crystal; space group; system; functional; remark; result
elementary step CH3CH2CH2C* + * → CH3CH2CHC* + H* on Rh(100); -; -; harmonic transition-state theory on rev-vdW-DF2; this method missed its lab check on barriers; "log10 of the forward rate constant in s⁻¹ (200 °C) 8.1; log10 of the forward rate constant in s⁻¹ (300 °C) 9.0; log10 of the forward rate constant in s⁻¹ (400 °C) 9.7; log10 of the backward rate constant in s⁻¹ (300 °C, per site at unit coverages) 7.7"
amorphous phase of In-Ga-Zn-O with 2:1:2 cation stoichiometry; -; "Zn atom (bonded to 4 O; 3.88 Å from the defect) at interstitial H (charge -1; as a hydroxyl; nearest metals In at 2.6 Å, Zn at 2.6 Å, Zn at 2.6 Å, In at 2.7 Å and In at 2.8 Å)"; LAK on r2SCAN geometries; "such values missed their lab check; a learned potential made the glass; it may ionize in a larger cell; metals trap two of the electrons, and in HSE06 such forms are almost never as stable as charge +1; the sign means little, as η is near 1"; quadrupole coupling C_Q of ⁶⁷Zn -19.1 MHz
F-decorated N dangling bond at an Si–N–Si site close to the Si3N4-on-Si(001) interface; -; 4.1 Å from interface 2 on the amorphous Si3N4 side; DFT-HSE06; "one site in one model; shallow levels aren't counted; a lower structure may be missing"; stable charge across the gap of Si 0.00 e
GaAs(110) (clean surface); -; "etch step *GaF2 + HF(g) → *GaF2-F + H (on 1 As), where F is shared with Ga (HF splitting its H-F bond; once the site has reacted with 2 HF), 1.35 nm² surface cell"; HSE06-D3(BJ)//r2SCAN+rVV10; its k-points omit Γ, so the gap may be too wide; "calculated gap of the thin slab with its surface states (before the step) 2.09 eV; highest occupied level of the slab (before the step, relative to vacuum) -6.23 eV; lowest unoccupied level of the slab (before the step, relative to vacuum) -4.15 eV; calculated gap of the thin slab with its surface states (with the products adsorbed) 2.10 eV"
the reaction Ni(Me-amd)2* + H* → Ni(Me-amd)* + HMe-amd* on Ni/Si-terminated NiSi(010) (axes b < a < c); -; HMe-amd: N,N'-dimethylacetamidine, Me-amd: N,N'-dimethylacetamidinate; harmonic transition-state theory on rev-vdW-DF2; "this method missed its lab check on barriers; the surface itself rearranges; only an estimate, as no saddle converged"; "log10 of the forward rate constant in s⁻¹ (200 °C, per site at unit coverages) 5.4; log10 of the forward rate constant in s⁻¹ (300 °C, per site at unit coverages) 6.8; log10 of the forward rate constant in s⁻¹ (400 °C, per site at unit coverages) 7.8; log10 of the backward rate constant in s⁻¹ (300 °C, per site at unit coverages) 2.4"
bare, unpassivated (110) RuAl; -; "C atom (bonded to 3 H and Si; one of 3 alike) of intact adsorbed SiMe3(OH), adsorbate coverage of 1.00 per nm²"; PBEsol ΔSCF on r2SCAN+rVV10 geometries; "not checked against measurements; the hole is probably overscreened in this small cell; a charge-transfer final state, so the main line may lie higher"; core-level C 1s binding-energy shift (relative to C bonded to 3 H and Si in gaseous SiMe3(OH), after adding the adsorbate-free surface's work function) 0.10 eV
h-boron nitride; P6_3/mmc, hexagonal; complex formed by a Si-on-B substitution and an Al-on-B substitution, at the measured lattice, charge 0, spin 1/2, about C1 symmetry, nucleus: N with 3 B at 1.44 to 1.45 Å, 3.76 Å from the atom with the most spin; PBEsol on HSE06 geometries; -; "isotropic ¹⁴N hyperfine coupling a 2.81 MHz; axial ¹⁴N hyperfine coupling b (A∥ = a + 2b) 0.48 MHz; quadrupole coupling eQVzz/h of ¹⁴N 0.15 MHz; net spin on the atom (in its Voronoi cell) 0.015 electrons"
silicon-rich a-SiN:H ([H] = 13 at.%, cell composition Si52N56H16); -; one HF molecule, static geometry at the minimum-energy site of one simulation cell, centre 2.36 Å from the closest atom of the guest-free glass, closest contact H···N = 1.64 Å; r2SCAN+rVV10; "the glass is a bond-switching model; for the intact gas, which may also react with the glass"; "harmonic wavenumber of the guest with the glass held still (highest mode) 2940 cm-1; harmonic wavenumber of the guest with the glass held still (2nd highest mode) 960 cm-1; harmonic wavenumber of the guest with the glass held still (3rd highest mode) 840 cm-1; harmonic wavenumber of the guest with the glass held still (4th highest mode) 220 cm-1; harmonic wavenumber of the guest with the glass held still (5th highest mode) 120 cm-1; harmonic wavenumber of the guest with the glass held still (6th highest mode) 100 cm-1"
amorphous phase of In-Ga-Zn-O with 1:1:4 cation stoichiometry; -; Zn atom (bonded to 4 O at 1.95 to 2.05 Å) (the highest in coupling of 3 such), defect-free, melt-quenched sample 5; HSE06 on r2SCAN geometries; "such values missed their lab check; a learned potential made the glass"; quadrupole coupling C_Q of ⁶⁷Zn 18.3 MHz
elementary step Al(CH3)2(ads) + ZrF4(ads) → Al(CH3)2F(ads) + ZrF3(ads) on Al-terminated D0_23 ZrAl3(110); -; -; harmonic transition-state theory on optB88-vdW//rev-vdW-DF2; "the same calculation in rev-vdW-DF2 missed its lab check on barriers; the saddle has no imaginary mode on a rigid slab"; "log10 of the forward rate constant in s⁻¹ (200 °C, per site at unit coverages) 6.4; log10 of the forward rate constant in s⁻¹ (300 °C, per site at unit coverages) 7.5; log10 of the forward rate constant in s⁻¹ (400 °C, per site at unit coverages) 8.3; log10 of the backward rate constant in s⁻¹ (300 °C, per site at unit coverages) 11.3"
the aqueous cleavage of the Si-O bond of Si(OSiH3)(OH)2-OH (a cluster model of SiO2) by acid hydrolysis with H3O⁺; -; 3 further explicit waters, etchant at 1 mol/L, associative path; LC-ωPBE-D3(BJ)/SMD//B3LYP-D4; "this method missed its lab check; probably too high, as the hydronium must stay beside the bond"; "Gibbs energy of the reactant complex relative to the separated reactants (25 °C) 29.7 kJ/mol; Gibbs energy of the first transition state relative to the separated reactants (Si-O forms and H transfer, 25 °C) 70.9 kJ/mol; Gibbs energy of the intermediate relative to the separated reactants (adduct, 25 °C) 60.9 kJ/mol; Gibbs energy of the second transition state relative to the separated reactants (Si-O breaks and H transfer, 25 °C) 72.7 kJ/mol; Gibbs energy of the product complex relative to the separated reactants (25 °C) 31.2 kJ/mol"
initially bare ZrN(100) with 4.8 N per nm² removed and 2 O put in place of each; -; removal of one surface atom as ZrO2(g), 0.84 nm² surface cell; RPBE//r2SCAN+rVV10; "not checked against measurements; a rebuilt layer, which a real surface needn't reach; an upper bound"; removal energy (at the easiest site found, with any ligands taken from the surface) 5.92 eV
wurtzite cadmium sulphide; P6_3mc, hexagonal; Bi-on-S substitution; r2SCAN+rVV10 with HSE06 band edges; this method missed its lab check on levels; "zero phonon line (hole capture at charge -1) 1.46 eV; relaxation energy (hole capture at charge -1) 0.34 eV; mean phonon energy (hole capture at charge -1) 21 meV; lower bound on the Huang Rhys factor (hole capture at charge -1) 16.3; classical barrier to nonradiative capture (hole capture at charge -1) 0.92 eV; emission width at 300 K (hole capture at charge -1) 0.32 eV"
hydroxylated rutile-phase SnO2(110) with 4.7 on-top OH and 4.7 bridging OH per square nanometre; -; "C atom (in C2F3O2; bonded to 2 O and C) of the adsorbed product of the step OH* + CF3COOH → O2CCF3* + H2O, adsorbate coverage of 0.78 per nm²"; r2SCAN ΔSCF on r2SCAN+rVV10 geometries; "not checked against measurements; the product may have lower forms"; initial-state part of the C 1s shift (relative to C bonded to 2 O and C in gaseous CF3COOH) -0.38 eV
hexagonal gallium nitride; -; complex formed by a Zn-on-Ga substitution and a Ca-on-Ga substitution, charge -1, spin 1/2, about Cs symmetry, nucleus: Zn with 4 N at 2.00 to 2.03 Å, part of the defect, 2.03 Å from the atom with the most spin; DD-PBE0 on HSE06 geometries; the isotropic part lacks core polarization; "isotropic ⁶⁷Zn hyperfine coupling a -22.7 MHz; axial ⁶⁷Zn hyperfine coupling b (A∥ = a + 2b) 3.03 MHz"
α-cristobalite SiO2(101) with 4.9 single silanols per nm²; -; band of the O-H stretch of weakly hydrogen-bonded OH bonded to Si (2 modes per cell) at the reacting site before the step Zn-O-H* + HfCl4 → Zn-O-HfCl3* + HCl (earlier: ZnMe2 binds at O-H and loses Me as CH4, then H2O replaces the grafted group's Me with OH, releasing CH4), 1.6 nm² cell; rev-vdW-DF2; not checked against measurements; infrared intensity (per cell, field normal to the surface) 32 km/mol
a-InGaO (In:Ga = 1:2); -; "Ga atom (neighbours O at 1.86, 1.89 and 1.92 Å; nearest metal Ga at 3.03 Å; 1.66 Å from the defect) with the most spin in its sphere at an O vacancy with one H 3.7 Å away (charge 0; as H on metal; the missing O was bonded to 3 Ga; the metals nearest to the vacant site are Ga at 1.7 Å, In at 2.2 Å, In at 2.3 Å, In at 3.0 Å and Ga at 3.4 Å)"; HSE06 on r2SCAN geometries; "a learned potential made the glass; this form is never the stable one in HSE06"; "net s spin on the atom (in its PAW sphere) 0.103 electrons; net p spin on the atom (in its PAW sphere) 0.098 electrons; net d spin on the atom (in its PAW sphere) 0.009 electrons"
anatase titanium dioxide; -; vanadium-on-Ti substitution, charge +2, spin 1/2, about C1 symmetry, nucleus: O with 2 Ti at 2.07 to 2.23 Å and 1 V at 2.09 Å, with the most spin; DD-PBE0 on HSE06 geometries; a lower, rearranged state exists; "isotropic ¹⁷O hyperfine coupling a -43.4 MHz; axial ¹⁷O hyperfine coupling b (A∥ = a + 2b) -125 MHz; quadrupole coupling eQVzz/h of ¹⁷O -13.4 MHz; net spin on the atom (in its Voronoi cell) 0.853 electrons"
W_Ga+H near the a-SiO2/a-InGaZnO4 interface (model 2); -; 1.8 Å from interface 1 on the amorphous InGaZnO4 side; TASK; "one site in one model; the glass itself may hold the carrier; the passivant doesn't stay bonded at the defect; includes a wider rearrangement of the stack; an unsure charge correction; not checked against measurements"; transition level above valence band of amorphous InGaZnO4 (+4/+2) 2.17 eV
gaseous Mo(EtCp)2(SiH3)2; -; -; ωB97X-D3(BJ); -; dipole moment 5.63 D
a-InZnO (In:Zn = 5:1); -; "O atom (bonded to 4 In; to 3 In without the defect; 3.03 Å from the defect) at an O vacancy (charge +2; the missing O was bonded to 3 In; nearest metals In at 1.9 Å, In at 2.0 Å, In at 2.2 Å, In at 3.7 Å and In at 3.9 Å)"; HSE06 on r2SCAN geometries; "such values missed their lab check; a learned potential made the glass"; quadrupole coupling C_Q of ¹⁷O 1.60 MHz
amorphous form of In2O3; -; "In atom (bonded to 6 O; 2.54 Å from the defect) at interstitial H (charge +1; as a hydroxyl; nearest metals In at 2.5 Å, In at 2.6 Å, In at 2.7 Å, In at 2.8 Å and In at 2.9 Å)"; LAK on r2SCAN geometries; "such values missed their lab check, which had only other elements; a learned potential made the glass"; quadrupole coupling C_Q of ¹¹⁵In 154 MHz
amorphous Ga-Zn oxide (Ga:Zn = 1:1); -; "Ga atom (with a share of the trapped electrons; neighbours O at 1.86, 1.87 and 1.89 Å; H at 1.53 Å; nearest metal Zn at 2.90 Å; 1.53 Å from the defect) at an O vacancy with one H 3.9 Å away (charge -1; as H on metal; the missing O was bonded to 3 Ga; the metals nearest to the vacant site are Ga at 1.3 Å, Ga at 1.5 Å, Zn at 1.8 Å, Zn at 3.2 Å and Zn at 3.3 Å)"; LAK ΔSCF on r2SCAN geometries; "not checked against measurements; a learned potential made the glass; metals trap two of the electrons; without the cell's charged background, about 0.2 eV higher per unit of positive charge"; core-level Ga 2p binding-energy shift (relative to its element's mean in the defect-free film) -0.32 eV
diffusion of the pair of substitutional O and a vacancy on N sites along the (10-13) twin boundary in WC-type TaN; -; -; RPBE; not checked against measurements; segregation energy from the same defect in bulk TaN (negative if bound) -3.91 eV